DFT results

Task: estimate the RPA@r²SCAN result for hexagonal diamond (C) (starting from the lonsdaleite prototype).
Answer: ΔE vs. the cubic diamond phase 30.91 meV/atom